First-principles data

ordered Fe₂In₀.₅Ga₀.₅ in P-3m1, superlattice with 1/1 periodicity; LDA; density of states within about 0.4 eV of the Fermi energy: 0.643 states/eV per atom; spin polarization near the Fermi level: -22.11 %; GH: 53.75 GPa; Young's modulus E in the Hill approximation: 146.5 GPa; single-crystal elastic constant C11: 306.6 GPa; single-crystal elastic constant C12: 135.9 GPa
Nb2RuCo3 in R-3m; TASK; density of states within about 0.4 eV of the Fermi energy: 1.320 states/eV per atom
Cu₂AlB₂ in Cmmm; r2SCAN; density of states within about 0.4 eV of the Fermi energy: 0.282 states/eV per atom
NbRu2Ti in P4/mmm; PBEsol; density of states within about 0.4 eV of the Fermi energy: 1.117 states/eV per atom; highest Gamma-point phonon wavenumber of the calculated cell: 259.5 cm⁻¹